an individual Ta adatom on Cu(100) at +1.5% (tensile) in-plane biaxial strain was studied in transition-state theory on r2SCAN+rVV10 (remark: not checked against measurements; functionals disagree on its spin), where its rate constant k$_{hop}$(25 °C) per path, easiest direction equals 1.4 s⁻¹, its rate constant k$_{hop}$(100 °C) per path, easiest direction equals 410 s⁻¹, its rate constant k$_{hop}$(250 °C) per path, easiest direction equals 250000 s⁻¹ and its rate constant k$_{hop}$(400 °C) per path, easiest direction equals 8.9e+06 s⁻¹.

Within transition-state theory on r2SCAN+rVV10, a single Mn adatom on Pt(111) (remark: this method missed its lab check on barriers; only a scale, as the barrier is under 3 kT) is found to have a rate constant k$_{hop}$(400 °C) per path, easiest direction of 1.7e+11 s⁻¹.